We ran DFT (PBEsol) on half-Heusler MgCuBi [F-43m, No. 216] (r2SCAN structure) and found that its product ρλ of resistivity and mean free path (constant mean free path) is 27.2 ×10⁻¹⁶ Ω m². When a surface O atom (bonded to H and 2 Al, and to Hf of the adsorbate; donating 2 H bonds to O; level with the adsorbate-free surface's top heavy atom; one of 2 alike) beside the adsorbed product of the step O-H* + HfCl4 → O-HfCl3* + HCl on hydroxylated α-Al2O3(0001) surface with 15.3 bridging OH groups per nm² (coverage 0.73 per nm²) is calculated with r2SCAN on r2SCAN+rVV10 geometries (remark: the product may have lower forms), the Bader charge of O (ground state) is -1.50 e, the Bader charge of O (with the core hole, counting its charge) is -0.94 e and the range of the initial-state O 1s shifts over the like atoms (highest less lowest) is 0.34 eV. When a pair of neutral Kr and Ru atoms in vacuum (lowest electronic state found, relative to the separate atoms) is calculated with scalar-relativistic LDA (remark: not checked against measurements; the basis may hold a barely bound electron too tightly), the interaction energy (0.35 Å apart) is 6503.2 eV. We ran r2SCAN with spin–orbit coupling + Boltzmann transport with a constant relaxation time on LaCuSn [P63/mmc, No. 194] (r2SCAN structure) (remark: the same calculation in r2SCAN missed its lab check on Hall coefficients for a constant mean free path; the mean Hall coefficient's sign depends on the scattering that is assumed; so anisotropic that a polycrystal's value can lie far from the mean) and found that its ordinary weak-field Hall coefficient at 295 K (negative if electron-like) (field along a) is 25.7 ×10⁻¹⁰ m³/C, its ordinary weak-field Hall coefficient at 295 K (negative if electron-like) (field along c) is 26.4 ×10⁻¹⁰ m³/C and its ordinary weak-field Hall coefficient at 295 K (negative if electron-like) (averaged over directions) is 25.9 ×10⁻¹⁰ m³/C. We ran r2SCAN meta-GGA on a Zn atom (bonded to 4 O; 3.43 Å from the defect) at an O vacancy holding one H (charge +1; as H on metal; the missing O was bonded to 2 In and 2 Zn; nearest metals Zn at 2.0 Å, Zn at 2.1 Å, In at 2.1 Å, In at 2.4 Å and Zn at 3.4 Å) in amorphous In-Zn oxide (In:Zn = 1:2) (remark: not checked against measurements; a learned potential made the glass; without the cell's charged background, about 0.2 eV higher per unit of positive charge; with the core hole its sign may differ) and found that its initial-state Zn 1s binding-energy shift (relative to its element's mean in the defect-free film) is -0.10 eV and its initial-state Zn 1s binding-energy shift (relative to the same atom without the defect) is 0.15 eV. When a full inhibitor layer of ethanol (bound by EtOH → C2H5O* + H*) on clean C54-TiSi2(001) (1.57 nm² cell, 5.1 molecules per nm²) is calculated with r2SCAN+rVV10 (remark: this method missed its lab check on layers' densities and losses; the slab has a lower form), the mean reaction energy per molecule is -1.83 eV and the reaction energy of putting back the most weakly held molecule is -1.07 eV. When A15 V3As [Pm-3n] (r2SCAN structure) is calculated with r2SCAN with spin–orbit coupling + Boltzmann transport with a constant mean free path (remark: the same calculation in r2SCAN missed its lab check), the apparent carrier density from the size of the mean Hall coefficient at 295 K is 0.823 ×10²² cm⁻³ and the Hall mobility at 295 K per nm of mean free path is 3.09 cm²/(V s). When the reaction MoCl5 → MoCl4* + Cl* at a full inhibitor layer of (dimethylamino)trimethylsilane (bound by SiMe3(NMe2) + H* → SiC3H9* + C2H7N; 2.5 per nm²), less one molecule per cell, on model ruthenium native oxide, disordered RuO2 on Ru(0001), OH density 3.8 per nm² (1.57 nm² cell, gas at 10 Pa) is calculated with transition-state theory on r2SCAN+rVV10 (remark: not checked against measurements; one patch of a glass that a learned potential made; the product can fall back, so it assumes a further step that takes 1 s; with estimated vibrations), the log10 of the net rate per site in s⁻¹, ignoring competing reactions (250 °C) is -1.2, the log10 of the net rate per site in s⁻¹, ignoring competing reactions (400 °C) is -4.1 and the log10 of the net rate per site in s⁻¹, ignoring competing reactions (550 °C) is -6.0. We ran scalar-relativistic CCSD(T) on a pair of neutral Kr and Au atoms in vacuum (lowest electronic state found, relative to the separate atoms) (remark: not checked against measurements) and found that its interaction energy (1.8 Å apart) is 7.687 eV, its interaction energy (2 Å apart) is 3.256 eV, its interaction energy (2.2 Å apart) is 1.396 eV, its interaction energy (2.4 Å apart) is 0.621 eV, its interaction energy (2.6 Å apart) is 0.285 eV and its interaction energy (2.8 Å apart) is 0.125 eV. When gaseous SnMe3(NMe2)⁺ (doublet, cation of: (dimethylamido)trimethyltin) is calculated with ωB97X-D3(BJ), the zero-point energy is 5.171 eV. When SrNi2Al9 [P6/mmm, No. 191] (r2SCAN structure) is calculated with HSE06 hybrid DFT, the ballistic conductance per area (across the (0001) plane) is 0.424 ×10¹⁵ S/m², the ballistic conductance per area (across the (10-10) plane) is 0.346 ×10¹⁵ S/m², the ballistic conductance per area (across the (11-20) plane) is 0.345 ×10¹⁵ S/m² and the ballistic conductance per area (across the (10-11) plane) is 0.415 ×10¹⁵ S/m². When Zr3O [P6322, No. 182] (r2SCAN structure) is calculated with HSE06 hybrid DFT, the product ρλ of resistivity and mean free path (constant mean free path, along a) is 39.6 ×10⁻¹⁶ Ω m², the product ρλ of resistivity and mean free path (constant mean free path, along c) is 12.2 ×10⁻¹⁶ Ω m² and the product ρλ of resistivity and mean free path (constant mean free path, from the conductivity's mean over directions) is 22.6 ×10⁻¹⁶ Ω m². We ran CCSD(T)//ωB97X-D3(BJ) on the reaction WHF4(g) + e⁻ → WHF3(g) + F⁻(g) (remark: not checked against measurements) and found that its thermochemical threshold energy at 0 K is 1.54 eV. When the band of the C-H stretch of CH2 bonded to C and N (mixed with the symmetric C-H stretch of CH3 bonded to N; the lower in wavenumber of 2 such; 2 modes per cell) at the reacting site after the step Hf(NEtMe)4 → Hf(NEtMe)3* + NEtMe* on bare Si(100), with buckled dimers (p(2×2)) (1.2 nm² cell) is calculated with r2SCAN+rVV10 (remark: the product may have lower forms), the mean length of the stretching bonds is 1.105 Å, the Cartesian force constant between the bond's two atoms (along the bond) is 26.4 eV/Å² and the share of the named motion in the band is 77 %. When the reaction CH3* + H* → CH4(g) (recombinative desorption) at an atom of a step's edge and the lower terrace's nearest (C-CH3 and Si-H) on bilayer-stepped 4H-SiC(0001), otherwise H-saturated (2.62 nm² cell) is calculated with r2SCAN+rVV10 (remark: this method missed its lab check on barriers; a state with two lone dangling bonds may have a lower, spin-polarized form), the activation barrier is 3.25 eV and the reverse barrier (from the adsorbed products) is 0.98 eV. We ran r2SCAN molecular dynamics on one impact of a neutral 25 eV H atom on m-HfO2(-111) fluorinated to 18.3 F atoms/nm² (incident along the normal, aimed at a point 0.1 Å from the highest Hf atom, on a line that passes 0.54 Å from F 1.8 Å above the top and 0.10 Å from Hf at the top, slab at 0 K, depths below the host's highest atom, negative above it) (remark: one trajectory, not a mean) and found that its distance from the projectile to its nearest atom (at 5.9 fs) is 1.35 Å, its distance from the projectile to its nearest atom (at 6.9 fs) is 1.08 Å, its distance from the projectile to its nearest atom (at 7.9 fs) is 0.61 Å, its distance from the projectile to its nearest atom (at 9 fs) is 1.03 Å, its distance from the projectile to its nearest atom (at 11.9 fs) is 2.23 Å and its distance from the projectile to its nearest atom (at 13.9 fs) is 2.55 Å.